| compound | case | theory | remark | preferred charge state for a Fermi level at the valence band top of amorphous HfO₂ [e] | equilibrium defect charge in the n-type limit, E_F = E_C of amorphous HfO₂ [e] |
|---|---|---|---|---|---|
| oxygen vacancy near the a-HfO₂/a-SiO₂ interface | 2.0 Å into the amorphous HfO2 from interface 1 | HSE06 | one site in one model; shallow levels aren't counted; the defect moves or rebonds away from this site; a lower structure may be missing | 2 | -2 |
| O_i point defect near the interface of a-HfO₂ on a-Al₂O₃ | 5.8 Å into the amorphous HfO2 from interface 1, bonded to 3 Hf + 1 O at charge +2, bonded to 4 Hf at charge -2 | HSE06 | one site in one model; shallow levels aren't counted; includes a wider rearrangement of the stack; the defect moves or rebonds away from this site; its depth differs with its charge | 2 | -2 |